Computed values

Calculations on Rh on In's site in zinc-blende InP (space group F-43m) (net spin 1 μB at charge +1 and 2 μB at charge 0) with HISS (remark: the spin is unsure; such values missed their lab check) yield a relaxation energy (charge +1, from the geometry of charge 0) of 0.22 eV, a Huang Rhys factor (charge +1, from the geometry of charge 0) of 13, an effective phonon energy (charge +1, along the +1/0 configuration coordinate) of 16 meV, a relaxation energy (charge 0, from the geometry of charge +1) of 0.23 eV, a Huang Rhys factor (charge 0, from the geometry of charge +1) of 13 and an effective phonon energy (charge 0, along the +1/0 configuration coordinate) of 17 meV. With r2SCAN on HSE06 geometries, we obtain for a substitutional W impurity at the Ga site in indium gallium zinc oxide InGaZnO4 (space group P2/m, monoclinic) (Ga and Zn arranged in rows, +2 charge state, total spin 1/2, symmetry close to Cs) (remark: sensitive to the k-mesh) a net spin on all the Ga atoms of 0.03 electrons, a net spin on all the In atoms of 0.01 electrons, a net spin on all the O atoms of 0.26 electrons, a net spin on all the W atoms of 0.69 electrons and a net spin on all the Zn atoms of 0.00 electrons. Calculations on a Ga atom (bonded to 4 O; 3.65 Å from the defect) at an O vacancy (charge 0; the missing O was bonded to 3 Ga and 1 Zn; nearest metals Ga at 1.4 Å, Ga at 1.8 Å, Ga at 2.4 Å, Zn at 2.5 Å and Ga at 3.7 Å) in amorphous indium gallium zinc oxide with an atomic ratio of In:Ga:Zn = 1:4:1 with DFT-r2SCAN (remark: such values missed their lab check; a learned potential made the glass; the sign means little, as η is near 1) yield a quadrupole coupling C_Q of ⁷¹Ga of 10.6 MHz and a field-gradient asymmetry η of 0.96. Calculations on an O atom (bonded to 2 In, 1 Ga and 1 Zn; 3.55 Å from the defect) at interstitial H (charge -1; as a hydroxyl; nearest metals In at 2.6 Å, Zn at 2.8 Å, In at 2.8 Å, In at 2.9 Å and In at 3.0 Å) in amorphous indium gallium zinc oxide with an atomic ratio of In:Ga:Zn = 3:1:1 with DFT-r2SCAN (remark: not checked against measurements; a learned potential made the glass; it may ionize in a larger cell; metals trap two of the electrons, and in HSE06 such forms are almost never as stable as charge +1; includes a lasting rearrangement of the glass; without the cell's charged background, about 0.2 eV higher per unit of positive charge; with the core hole its sign may differ) yield an initial-state O 1s binding-energy shift (relative to its element's mean in the defect-free film) of 0.41 eV and an initial-state O 1s binding-energy shift (relative to the same atom without the defect) of -0.16 eV. With rev-vdW-DF2, we obtain for the reaction SiH3SiH2* → SiH3* + SiH2* on Si-terminated Mo3Si(110) precovered with 4.4 Cl per nm² (1.35 nm² cell) (remark: not checked against measurements; the layer rearranges into a higher form than its reference, and a lower one may exist; an adsorbate has partly split; an adsorbed state may be short-lived) a reaction energy (each species adsorbed separately) of -0.54 eV. Calculations on Ge-doped AlP (F-43m, 7.6×10²⁰ cm⁻³, 3.12% of P sites substituted) (ordered neutral dopants, r2SCAN lattice parameters of the pristine host, site symmetry -43m, spin-orbit coupling neglected) with HSE06 on r2SCAN geometries (remark: not checked against measurements; another form is close in energy, and other methods may prefer it; its carriers are neither clearly free nor bound) yield a shift of the conduction band edge on doping (aligned at the host's cores) of 0.028 eV, a spectral weight kept by the conduction band edge of 99 % and a share of the conduction band edge on Ge of 1.2 %. Calculations on a H interstitial defect adjacent to a native O interstitial in monoclinic HfO2 (total magnetic moment 1 μB for q = 0 and 0 μB for q = -1) with DD-r2SCAN (remark: one charge is never the lowest (negative U); the host also self-traps holes; such barriers missed their lab check, and real ones can be far lower) yield a Marcus capture barrier (hole capture at charge -1) of 0.03 eV. With r2SCAN ΔSCF on r2SCAN+rVV10 geometries, we obtain for a Zr atom (in C9H17N2Zr; bonded to 2 N and 5 C, and to 2 Si and Ti of the surface) of reacted ZrCp(NMe2)3 (split into C9H17N2Zr (on Si and Ti) and C2H6N (on Ti)) on bare C54-TiSi2(001) (coverage 0.64 per nm²) (remark: not checked against measurements; the thin slab distorts; the surface is metastable, as it has a lower form; other products may be lower; less sure for a transition metal in a compound) a core-level Zr 3d5/2 binding-energy shift (relative to Zr bonded to 3 N and 5 C in gaseous ZrCp(NMe2)3, after adding the adsorbate-free surface's work function) of -1.60 eV, an initial-state part of the Zr 3d5/2 shift (relative to Zr bonded to 3 N and 5 C in gaseous ZrCp(NMe2)3, after adding the adsorbate-free surface's work function) of 1.07 eV and a final-state (screening) part of the Zr 3d5/2 shift (relative to Zr bonded to 3 N and 5 C in gaseous ZrCp(NMe2)3, after adding the adsorbate-free surface's work function) of -2.67 eV. Calculations on the reaction Ru(PhEt)(chd)* + O* → Ru(chd)* + cyclo[C(CH2CH3)CH(O)CHCHCHCH]* on Ru(10-15) precovered with 5.9 O per nm² (1.69 nm² cell, PhEt: ethylbenzene, chd: 1,3-cyclohexadiene) with harmonic transition-state theory on RPBE//rev-vdW-DF2 (remark: a bond is so stretched that an adsorbate may be little more than its pieces; the layer rearranges into a higher form than its reference, and a lower one may exist; the search may have missed a lower arrangement of the layer; the barrier may be too low, as DFT didn't follow the whole path; only an estimate, as no saddle converged; may be too fast, as any rise to the separated fragments isn't counted) yield a log10 of the forward rate constant in s⁻¹ (200 °C, per site at unit coverages) of -1.8, a log10 of the forward rate constant in s⁻¹ (300 °C, per site at unit coverages) of 0.9 and a log10 of the forward rate constant in s⁻¹ (400 °C, per site at unit coverages) of 2.8. With HSE06 on r2SCAN+rVV10 geometries, we obtain for Ga-La co-doped wurtzite AlN with 4.17% Ga and 4.17% La on the cation sites (fully relaxed, one Al44Ga2La2N48 SQS, lowest unconstrained polarization switching pathway found for 48 f.u.) (remark: not checked against measurements) a switching barrier of 78.2 meV per formula unit. Calculations on a substitutional Mg impurity at the Al site adjacent to a substitutional Y impurity at the Al site in w-AlN (ground-state configuration in each charge state) with DFT-HSE06 (remark: not checked against measurements) yield a transition level above the valence band top at a hydrostatic volume change of -1.5% (0/-1) of 0.978 eV, a transition level above the valence band top at a hydrostatic volume change of +1.5% (0/-1) of 0.941 eV, a transition level above the valence band top at -2% biaxial strain in the (001) plane (0/-1) of 1.153 eV, a transition level above the valence band top at +2% biaxial strain in the (001) plane (0/-1) of 0.777 eV, a transition level above the valence band top at -1% strain under uniaxial stress along [100] in the most favourable orientation (0/-1) of 1.001 eV and a transition level above the valence band top at +1% strain under uniaxial stress along [100] in the most favourable orientation (0/-1) of 0.920 eV. Calculations on an O atom (bonded to 2 In and 2 Ga; 3.02 Å from the defect) at interstitial H (charge -1; as H on metal; nearest metals In at 1.9 Å, In at 2.0 Å, Ga at 3.2 Å, Ga at 3.2 Å and In at 3.5 Å) in amorphous In-Ga oxide (In:Ga = 1:2) with DFT-r2SCAN (remark: not checked against measurements; a learned potential made the glass; usually not the lowest form at this charge; includes a lasting rearrangement of the glass; without the cell's charged background, about 0.2 eV higher per unit of positive charge; with the core hole its sign may differ) yield an initial-state O 1s binding-energy shift (relative to its element's mean in the defect-free film) of -0.22 eV and an initial-state O 1s binding-energy shift (relative to the same atom without the defect) of 0.13 eV. Calculations on Hf0.5Zr0.5O2:Sr (Pca2₁, 3.12% cation-site substitution, 1.56% of O sites vacant for charge balance) (ε = -3% (biaxial), (001) film, Zr16Hf15SrO63 SQS supercell, uniform P reversal, spacer and polar layers trading places) with r2SCAN+rVV10 yield a volume per cation site (at the transition state) of 32.43 Å³ and a theoretical band gap (at the transition state) of 4.2 eV. With rev-vdW-DF2, we obtain for the reaction NO* → N* + O* on Al/Cu-terminated θ-CuAl2(101) (remark: not checked against measurements; the surface itself rearranges) a reaction energy (each species adsorbed separately) of -3.20 eV. With rev-vdW-DF2, we obtain for the band of the antisymmetric deformation of CH3 bonded to N (8 modes per cell) at the reacting site after the step O-SiMe3* + ZrCp(NMe2)3 → O-Zr(C5H5)(NMe2)2* + SiMe3(NMe2) (earlier: SiMe3(NMe2) binds at O-H and loses NMe2 as HNMe2) on alpha-cristobalite SiO2 (101) surface carrying 4.9 × 10¹⁴ single silanols/cm² (1.6 nm² supercell) (remark: such values missed their lab check in r2SCAN+rVV10; the product may have lower forms) a harmonic wavenumber (intensity-weighted mean) of 1440 cm-1. Calculations on the reaction SiH3CH3* → CH3* + SiH3* on W(110) with r2SCAN+rVV10//rev-vdW-DF2 (remark: the same calculation in rev-vdW-DF2 missed its lab check; it probably has a faster way to split) yield an activation barrier from the adsorbed reactant of 1.14 eV and an energy of the transition state relative to the gas-phase reactant of -2.18 eV. With ωB97X-D3(BJ), we obtain for the product complex of the gas-phase ligand exchange Ir(hfac)(CO)2 + SiH3N(CH3)2 → Ir(N(CH3)2)(CO)2 + SiH3OC(CF3)(CHC(CF3)(O)) (singlet; hfac: hexafluoroacetylacetonate) a Si-O distance (bond that the reaction forms) of 1.84 Å and a Si-O Mayer bond order (bond that the reaction forms) of 1.19. With DD-r2SCAN, we obtain for interstitial H in 2H-WSe2 (space group P63/mmc) (net spin 0 μB at charge +1 and 1 μB at charge 0) (remark: such values missed their lab check) a vertical photoionization energy (electron release from charge 0) of 0.62 eV and a vertical emission energy if radiative (hole capture at charge 0) of 0.82 eV. Calculations on an O atom (bonded to 4 Zn; 1.87 Å from the defect) at an O vacancy (charge +2; the missing O was bonded to 4 Zn; nearest metals Zn at 1.5 Å, Zn at 1.9 Å, Zn at 2.8 Å, Zn at 2.9 Å and Zn at 3.0 Å) in indium zinc oxide (amorphous, 1 In per 3 Zn) with LAK on r2SCAN geometries (remark: such values missed their lab check; a learned potential made the glass; includes a lasting rearrangement of the glass) yield a quadrupole coupling C_Q of ¹⁷O of -2.40 MHz. With RPBE on rescaled rev-vdW-DF2 geometries, we obtain for an interstitial F atom beneath the Mo(100) surface (fluorine overlayer of 10.1 atoms/nm² (8 per cell), most loosely bound atom at its most stable interstitial site 2.15–4.3 Å deep, others left adsorbed) (remark: the same calculation in rev-vdW-DF2 missed its lab check on pure metals) an energy relative to F on the surface of 5.58 eV. With r2SCAN+rVV10, we obtain for a surface Cu atom (bonded to 9 Cu, and to O of the adsorbate; 0.2 Å above the adsorbate-free surface's top heavy atom) beside the adsorbed product of the step AlMe2(OiPr) → AlMe(OiPr)* + Me* on pristine Cu(111) (θ = 1.14 nm⁻²) (remark: the product may have lower forms) a shortest bond length Cu-Cu of 2.53 Å, a longest bond length Cu-Cu of 2.62 Å and a bond length Cu-O (to the adsorbate) of 2.15 Å. Calculations on an α-In2Se3-type Ga2SeTe2 monolayer ordered Te-Ga-Se-Ga-Te upward (in a form with one fourfold metal, as in the polar form, but sheared, on its own relaxed lattice) with r2SCAN+rVV10 (remark: not checked against measurements; the gap closes away from the polar form, so it's sensitive to the k-mesh; the polar form has no barrier to reversal) yield an energy relative to the polar form of -5.21 meV per 5-atom cell. With DFT-HSE06, we obtain for a missing oxygen atom near the interface of o-HfO2(100) on a-SiO2 (interface 2, 5.7 Å deep in orthorhombic HfO2, Hf coordination 3) (remark: one site in one model; a metastable level; this method missed its lab check) a vertical level above valence band of orthorhombic HfO2 (charge -1 to -2) of 6.08 eV, a relaxation energy after the vertical transition (charge -1 to -2) of 0.80 eV, a vertical level above valence band of orthorhombic HfO2 (charge -2 to -1) of 4.39 eV, a relaxation energy after the vertical transition (charge -2 to -1) of 0.90 eV and a mass-weighted displacement ΔQ between the charge states (-1/-2) of 3.9 amu^½ Å. Calculations on the reaction Al(acac)Cl* → Al(acac)* + Cl* on Al/Cu-terminated η2-CuAl(001) (axes b < c < a) (acac: acetylacetonate) with rev-vdW-DF2 yield a Al-Cl distance in the transition state (breaking bond) of 3.36 Å, a magnitude of the transition state's imaginary frequency (rigid slab) of 18 cm-1, a net Bader charge on the adsorbate in the transition state of -2.00 e and a zero-point correction to the forward barrier of -0.03 eV.